Computed values

Ge(100)-(2×1):F with one F per dimer atom, etch step (*Ge)2(*GeF)GeF + H2O(g) + H2O(g) → (*Ge)2(*GeF)Ge(OH) + HF(g) + H2O(g) (H2O replacing F, with a second H2O as the proton's relay), lateral cell size: 1.28 nm² by transition-state theory on HSE06-D3(BJ)//r2SCAN+rVV10 with a CCSD(T) cluster correction (remark: r2SCAN+rVV10 missed its lab check on barriers; the products lie above the transition state) => log base 10 of the per-second reaction rate constant of the adsorbed species at 25 °C 4.5, log base 10 of the per-second reaction rate constant of the adsorbed species at 250 °C 7.6, log base 10 of the per-second reaction rate constant of the adsorbed species at 600 °C 9.2